K$_2$BaSrSb$_2$ in P-4m2, #115 by DD-r2SCANH => calculated smallest direct gap 2.386 eV
MgAu$_2$SiTe$_4$ in I-42m, #121 by r2SCAN meta-GGA => volume 31 Å³/atom
Na$_2$Al$_2$Po$_3$Te in Fmm2, #42 by vdW-DF-C09 => energy of mixing from NaAlPo2 and NaAlTe2 in the I4/mcm structure 2.498 meV/atom
La$_4$CoIr$_3$Ge$_4$ in I-42m, #121 by DFT (PBEsol) => formation energy -0.8 eV/atom
CsIO3 in Pmn21 by HSE06 hybrid DFT => onset of strong absorption (10 per μm) 4.380 eV, reflectance at 589 nm 11.50 %, refractive index at 589 nm 2.026, extinction coefficient at 589 nm 0.000, refractive index at 193 nm 1.958, extinction coefficient at 193 nm 0.813
TaNb2SiC4 in P3m1 by r2SCAN meta-GGA => volume 13 Å³/atom
CrCu$_2$Pd in P4/mmm, #123 by HSE06 hybrid DFT => bulk modulus 122 GPa
Na$_4$SeS$_3$ in P3m1, #156 by PET-OMat-S (machine-learned potential) => bulk modulus 24 GPa
InGa$_2$BSb$_3$P in Cm, #8, under biaxial strain of +2% in the (010) plane by PET-OMat-S (machine-learned potential) (remark: without LO-TO splitting) => highest zone-center phonon 553 cm-1
Nb$_3$Te$_2$ in I4/mmm, #139, under biaxial strain of -1% in the (001) plane by HSE06+D3(BJ) (remark: without LO-TO splitting) => highest zone-center phonon 290 cm-1
Pt$_2$AgAu in P2/m, #10 by HISS => volume 16 Å³/atom
In$_6$Al$_2$P$_5$As$_3$ in Cm, #8 by r2SCAN+SOC => volume 25 Å³/atom